Simulation summary

crystal & space group & case & functional & remark & result \\
\hline
tetragonal Mn12Ge5 & No. 87 & gap: HSE06, wavelength: 248, period: 100, width: 30, height: 150 & Meep, on r2SCAN & - & wire-grid extinction ratio at 248 nm 30.7 dB; wire-grid transmittance at 248 nm 45 % \\
trigonal Hf6O2N & No. 162 & gap: HSE06, wavelength: 248, period: 100, width: 30, height: 150 & an index that was given by hand & with an index that was given by hand & wire-grid extinction ratio at 248 nm 29.7 dB; wire-grid transmittance at 248 nm 44 %; film's refractive index n at 248 nm 2.16; film's extinction coefficient k at 248 nm 1.76 \\